Computed values

Sr,Ta-codoped polar orthorhombic Hf₀.₅Zr₀.₅O₂ (Pca2₁) with 3.12% Sr and 6.25% Ta on the cation sites, fully relaxed Zr₁₅Hf₁₄Ta₂SrO₆₄ supercell, one special quasi-random structure / PBEsol (remark: not checked against measurements) / a-axis length: 5.252 angstrom / unit-cell dimension along the b axis: 5.041 angstrom / c-axis lattice parameter: 5.067 angstrom
W–O bond cleavage in WO₂(OH)-OWO₂OH (a cluster model of WO₃) by HF₂⁻ in aqueous solution, explicit solvation by 6 further H2O, 1 mol dm⁻³ etchant, mechanism in which the metal first coordinates the new ligand / ωB97M-V/SMD//B3LYP-D4 (remark: this method missed its lab check; the metal has fewer neighbors than in many solids, so may react far more easily than its film; the metal may hold too few waters; ωB97M-V's barriers on metals are below measured ones; forms with a further bridge, which can be much lower, were left out) / gas-phase electronic contribution to the activation free energy at 25 °C: 111.8 kJ mol⁻¹ / continuum solvation contribution to ΔG‡ at 25 °C: -51.2 kJ mol⁻¹ / ZPE contribution to ΔG‡ at 25 °C: -7.5 kJ mol⁻¹ / thermal enthalpy term ΔH‡_therm of the Gibbs energy of activation at 25 °C: 2.9 kJ mol⁻¹ / entropic contribution (−TΔS‡) to the Gibbs free energy of activation at 25 °C: -6.8 kJ mol⁻¹
isolated Al(ads) on biaxially strained Ni(111) (ε = −1.5%, compressive) / r²SCAN+rVV10 (remark: not checked against measurements) / adatom migration barrier for hopping in the most favorable direction: 0.073 eV
amorphous In-Ga-Zn-O (In:Ga:Zn = 2:1:3), O atom (bonded to 2 In and 2 Zn at 1.93 to 2.25 Å), quenched sample no. 6, free of defects / r²SCAN with semicore states (remark: such values missed their lab check; a learned potential made the glass; the sign means little, as η is near 1) / ¹⁷O quadrupolar coupling constant C_Q: -2.37 MHz
the aqueous cleavage of the Si-O bond of Si(OH)3-OH by water (helped by ethylenediamine), 3 further explicit waters, etchant at 1 mol/L, associative path / r²SCAN-D4/SMD//B3LYP-D4 (remark: this method missed its lab check) / Δ‡G at 25 °C (greatest increase from the reactants or any preceding local minimum): 50.4 kJ mol⁻¹ / log10 of the Eyring rate constant per bond (s⁻¹) at 25 °C and 1 M etchant: 4.0
monoclinic hafnium oxide (space group No. 14), In incorporated on the Hf sublattice paired with Zr incorporated on the Hf sublattice, charge 0, spin 1/2, about C1 symmetry, nucleus: Hf with 7 O at 2.05 to 2.24 Å, 2.11 Å from the atom with the most spin / PBEsol on HSE06 geometries (remark: the isotropic part lacks core polarization) / Hf-177 isotropic HFCC: -12.2 MHz / ¹⁷⁷Hf anisotropic hyperfine parameter b (A∥ = a + 2b): -0.40 MHz
Si DB with N_2O backbonding near the Si₄O₅N₂/Si(001) interface, 1.9 Å into the amorphous Si4O5N2 from interface 1, total charge 0, reaction: Si-H + H2S → Si-SH + H2 / HSE06 + transition-state theory with a kT/h prefactor (remark: one path at one site in one model; an end point may not be fully relaxed; the products have a lower arrangement; not checked against measurements) / log10 k_−1 (k_−1 in s⁻¹, reverse step, ZPE-corrected) at 125 °C: -13.3 / log10 k_−1 (k_−1 in s⁻¹, reverse step, ZPE-corrected) at 400 °C: -2.3
the gas-phase dissociation LaCp2(SH) → LaCp(SH) + Cp / r²SCAN-D4//ωB97X-D3(BJ) (remark: not checked against measurements) / bond dissociation energy D_0: 4.19 eV
Nb_Cu in CuAl₂(001) (θ phase, Al-terminated, site depth 3.5 Å) / rev-vdW-DF2 (remark: this method missed its lab check on pure metals; a whole plane shifted sideways, so it may depend on the slab's size) / substitution energy of Nb for Cu relative to bulk Nb and bulk Cu: 1.64 eV
reaction Rh(EtCp)* + O* → Rh* + cyclo[C(CH2CH3)(O)CHCHCHCH]* on Rh(211) / harmonic transition-state theory on RPBE//rev-vdW-DF2 (remark: an adsorbate's ring lies on the surface, and has nearly left its metal; the saddle is only one stage's, and another may be higher; DFT didn't follow the whole path) / base-10 logarithm of the per-site forward rate constant in s⁻¹ at 200 °C and unit coverages: -10.8 / base-10 logarithm of the per-site forward rate constant in s⁻¹ at 300 °C and unit coverages: -6.8 / base-10 logarithm of the per-site forward rate constant in s⁻¹ at 400 °C and unit coverages: -3.9
Pt at the Σ17 (530)[001] symmetric tilt grain boundary in bcc Mo, substituting for Mo 2.6 Å from the boundary plane, one solute atom per 0.87 nm² / r2SCAN (remark: this method missed its lab check) / E_seg relative to a substitutional site in bulk Mo (negative if bound): -0.48 eV
amorphous In-Ga-Zn-O (In:Ga:Zn = 1:4:1), In atom (bonded to 6 O at 2.07 to 2.33 Å), quenched sample no. 7, free of defects / LAK on r²SCAN geometries (remark: such values missed their lab check, which had only other elements; a learned potential made the glass) / ¹¹⁵In quadrupole coupling C_Q (eQV_zz/h): 107 MHz
clean Cu(100), ordered monolayer of the phosphonic acid C12H24F3O3P (R-PO(OH)2 → RPO3H* + ½ H2, R = 12,12,12-trifluorododecyl), molecular coverage 3.16 nm⁻², 1 per periodic cell / rev-vdW-DF2 (remark: not checked against measurements) / average reaction energy per adsorbate (uncoated surface and gas as reference, negative = favourable): -2.48 eV / reaction energy per unit area relative to the uncoated surface and gas-phase molecules (negative = favorable): -7.8 eV/nm² / work function of the unfunctionalized surface: 4.81 eV
transition state of the gas-phase reaction Mo(CO)5 + Si(OH)3(Si(OH)3) → Mo(Si(OH)3)2(CO)5, singlet path; second reactant: a molecular model of an oxygen vacancy, which is an Si-Si bond; surface modeled: silica / ωB97X-V / magnitude of ν_imag: 88 cm⁻¹ / Hirshfeld group charge Q of the atoms originating from the first reactant: -0.04 e
hafnon (hafnium silicate), N incorporated on the O sublattice paired with a Si antisite on the Hf site, charge 0, spin 1/2, about Cs symmetry, nucleus: N with 2 Si at 1.78 to 1.93 Å and 1 Hf at 2.41 Å, part of the defect and with the most spin / r²SCAN on HSE06 geometries (remark: in a test radical the isotropic part was over 25% off the all-electron value) / isotropic part of the nitrogen-14 hyperfine tensor: 58.9 MHz / nitrogen-14 anisotropic hyperfine parameter (A∥ − a)/2: 40.4 MHz
amorphous In-Ga-Zn-O (In:Ga:Zn = 2:1:2), O atom (bonded to 3 In and 1 Zn at 2.09 to 2.49 Å), quenched sample no. 6, free of defects / r²SCAN with semicore states (remark: such values missed their lab check; a learned potential made the glass) / ¹⁷O quadrupolar coupling constant C_Q: 4.75 MHz